Within r2SCAN ΔSCF on HSE06 geometries, a Si atom (bonded to 1 H at 1.52 Å and 4 N at 1.80 to 1.92 Å; bonded to the added H; 1.5 Å into the amorphous Si3N4 from the interface) at interstitial H (charge -1; 1.1 Å into the amorphous Si3N4 from the interface) in a stack of Si$_{3}$N$_{4}$-covered Si(001) (remark: atoms' shifts narrowly missed their lab check; one small model of the interface; the frozen core made Si's shifts 12% too large in test molecules; includes this model's interface dipole) is found to have a Si 2p core-level shift relative to the mean binding energy inside defect-free Si of 1.34 eV.
A Si atom (bonded to 4 O at 1.61 to 1.63 Å; 5.3 Å into the amorphous SiO2 from the interface) in a stack of SiO$_{2}$-covered Si(001) was studied in HSE06 ΔSCF (remark: atoms' shifts narrowly missed their lab check; one small model of the interface; the frozen core made Si's shifts 12% too large in test molecules; includes this model's interface dipole), where its Si 2p CLS vs. mean BE inside the Si equals 4.14 eV.